AlGa$_3$N$_2$P$_2$ (P3m1, no. 156)
functional: PET-OMAD-S (machine-learned potential)
remark: doubtful: the cell and its end members may not have kept one structure
enthalpy of mixing ΔH$_{mix}$ from the P3m1 end members Al$_2$NP and Ga$_2$NP: 28.47 meV/atom